Computed values

Formula	Case	Method	Remark	Result
reaction AlH3(N(CH3)3)* → AlH3* + N(CH3)3* on Al-terminated θ-CuAl2(001) precovered with 3.3 (Cp) per nm²	in-plane cell area 1.83 nm²	rev-vdW-DF2	this method missed its lab check on clean surfaces' barriers; the surface itself rearranges; an adsorbed state may be short-lived; the barrier may be far too high, as the path may not begin at the reactant's lowest pose; the saddle has no imaginary mode on a rigid slab; the layer rearranges into a higher form than its reference, and a lower one may exist; the search may have missed a lower arrangement of the layer	activation barrier from the adsorbed reactant 0.91 eV
gaseous Ni(CH3C(O)O)Cp	-	PW6B95-D3(BJ)//ωB97X-D3(BJ)	the singlet is spin-contaminated, so the true gap may be twice this	energy of the singlet relative to the triplet 23.4 kJ/mol